Crystal & Symmetry & System & Functional & Result \\
\hline
Sr2Co0.25Ca0.75WO6 & P-1 & random solid solution & r2SCAN+U & mean sizes of spin moments in atomic spheres (Co) 2.65 μB \\
TaIr1.5Co1.5 & Pm-3m & random alloy & r2SCAN & mean sizes of spin moments in atomic spheres (Ta) 0.18 μB; mean sizes of spin moments in atomic spheres (Co) 1.16 μB \\
Ga0.625Cu0.375N & P63mc & random solid solution & r2SCAN & mean sizes of spin moments in atomic spheres (Cu) 0.28 μB; mean sizes of spin moments in atomic spheres (N) 0.11 μB \\
GdYTi2O7 & Fd-3m & random alloy & r2SCAN & mean sizes of spin moments in atomic spheres (Gd) 6.83 μB \\